Compound, Symmetry, System, Theory, Remark, Result
Ba2Br2CN2, C2/m, -, LDA, -, average volume per atom 24.9 Å3/atom
PdSr2Zn, R3m, -, PBEsol, without LO-TO splitting, highest phonon wavenumber at q = 0 (without LO–TO splitting) 190 cm^-1
CuOSeY (100), P4/nmm, 5.8 Å thick film, mBEEF, -, conduction band minimum below the vacuum level 2.88 eV
TiMo2Al, F-43m, -, PET-OMat-S (machine-learned potential), without LO-TO splitting, highest phonon wavenumber at q = 0 (without LO–TO splitting) 329 cm^-1